* NiSe2 (space group C2/m), biaxially strained by +1.2% in the (001) plane: HSE12 theoretical band gap 0.00 eV
* Sc3TiSn2N2 (space group P3m1), biaxially strained by +0.8% in the (0001) plane: DFT-HSE06 D(E) averaged from about 0.2 eV below to about 0.2 eV above E_F 0.320 states/eV per atom, E_strained − E_unstrained 1.890 meV atom⁻¹, mean biaxial stress (tension positive) 2.300 GPa
* Ru5Mo3 (space group P4/mmm), on the lattice of W5Mo3: DFT (LDA) D(E) averaged from about 0.2 eV below to about 0.2 eV above E_F 1.115 states/eV per atom
* SnGeO3 (space group Cmcm): DFT-PBEsol (remark: doubtful) hole effective mass (harmonic mean over directions) 0.755 mₑ